Simulation summary

TiSi2 (titanium silicide) (Fddd), Os_Ti defect
functional: r2SCAN
remark: not checked against measurements
Os impurity formation energy, referenced to bulk Os and bulk Ti: 0.75 eV

monoclinic HfO2, S_O–S_O complex, charge -1, spin 1/2, on the O site with 3 Hf at a mean 2.08 Å and the O site with 3 Hf at a mean 2.08 Å, about C1 symmetry, nucleus: O with 3 Hf at 2.00 to 2.13 Å, 3.28 Å from the atom with the most spin
functional: DD-PBE0 on HSE06 geometries
isotropic ¹⁷O hyperfine constant A_iso: -11.7 MHz
¹⁷O anisotropic HFCC A_aniso (A∥ = A_iso + 2A_aniso): -4.78 MHz
nuclear quadrupole coupling constant of ¹⁷O: 1.09 MHz
Voronoi spin population of the atom: 0.071 electrons